{"formula": "a single Ru adatom at an A step (with a square microfacet) of Hf(0001)", "xc": "PBEsol", "nearest-neighbor Hf distance at the step foot [Å]": 2.53, "size of the Hirshfeld local spin moment at the step foot [μ_B]": 0.00}